When Hf<sub>3</sub>TiS<sub>8</sub> (hafnium titanium sulfide) [C2/m] is calculated with r2SCAN (remark: without LO-TO splitting), the highest Γ-point phonon frequency is 412 cm^-1.